Within r²SCAN, Zr2Co3Sn2 (R3m) is found to have a volume dependence of the magnetic moment, ∂ln m/∂ln V of 3.25 and a bulk modulus under hydrostatic loading of 133 GPa.